{"formula": "orthorhombic C6H10N2O4", "sg": "Ibam, no. 72", "case": "under an applied pressure of 4.5 GPa", "xc": "rVV10", "calculated band-gap energy [eV]": 1.29}
{"formula": "tetragonal FeIr8", "sg": "I4/mmm, no. 139", "xc": "DFT-LDA", "magnetization M [Bohr magnetons per atom]": 0.17}
{"formula": "orthorhombic S2Se2SnZn3", "sg": "Cmm2, no. 35", "xc": "PBEsol+D3", "remark": "doubtful: the gap is so narrow that the bands may be inverted", "reciprocal of the direction-averaged inverse hole effective mass [m₀]": 0.626}
{"formula": "rhombohedral Al3GaIn3P7", "sg": "R3m, no. 160", "case": "biaxially strained by -2% in the (0001) plane", "xc": "DFT (r2SCAN)", "calculated lowest direct bandgap [eV]": 1.659}
{"formula": "hexagonal B4MgSn", "sg": "P6/mmm, no. 191", "xc": "PET-MAD-S 1.6 (machine-learned potential)", "C44 [GPa]": 61.10, "Poisson's ratio (Voigt–Reuss–Hill average)": 0.205, "longitudinal sound velocity v_l (polycrystalline) [km/s]": 7.656, "aggregate shear-wave velocity V_S [km/s]": 4.662, "Debye temperature from elastic constants [K]": 692.0}
{"formula": "orthorhombic Co3Cu5", "sg": "Pmm2, no. 25", "xc": "DFT (r2SCAN)", "calculated band-gap energy [eV]": 0.00}
{"formula": "L12 Ir3Ti", "sg": "Pm-3m, no. 221", "case": "under an applied pressure of 2 GPa", "xc": "DFT (r2SCAN)", "mean density of states in a window of roughly ±0.2 eV centred on E_F [states/eV per atom]": 0.650, "mean Fermi speed [10⁵ m/s]": 4.924, "G_VRH [GPa]": 189.4, "aggregate Young's modulus Y (VRH) [GPa]": 476.8, "C11 [GPa]": 491.4, "C12 [GPa]": 247.8}
{"formula": "monoclinic Hf3N7Ta4", "sg": "C2/m, no. 12", "xc": "DFT (r2SCAN)", "B_0 [GPa]": 286}
{"formula": "rock-salt NiO", "case": "biaxially strained by +1.6% in the (001) plane, cell otherwise fixed", "xc": "DFT (PBEsol)", "remark": "not the ground state", "magnetization M [Bohr magnetons per atom]": 0.65}
{"formula": "monoclinic AlBGaSb3", "sg": "Cc, no. 9", "case": "ordering with P1 symmetry, 71% of pairs unlike", "xc": "PET-OMat-S (machine-learned potential)", "longitudinal sound velocity v_l (polycrystalline) [km/s]": 4.539, "aggregate shear-wave velocity V_S [km/s]": 2.643, "Debye temperature from elastic constants [K]": 295.9}
{"formula": "YCuO3", "sg": "R-3c", "xc": "hybrid DFT (HSE06)", "mean density of states in a window of roughly ±0.2 eV centred on E_F [states/eV per atom]": 0.160}
{"formula": "alpha-Li3Sb", "case": "biaxially strained by +3.6% in the (0001) plane, cell otherwise fixed", "xc": "PBE0@PBE", "calculated band-gap energy [eV]": 1.70, "lab value": "Li3Sb (hexagonal, P63/mmc): band gap 1.0 eV (n-type)"}